First-principles data

When Rb2AgIrCl6 (I4/m) is calculated with r2SCAN (remark: doubtful), the mean electron mass is 0.48 electron masses.

When AlB2PAs2 (No. 44) is calculated with r2SCAN, the mean electron mass is 0.36 electron masses.